{"formula": "Lu3O3(BO3)", "sg": "C2/m", "xc": "PBE", "magnetic moment [μB/atom]": 0.0}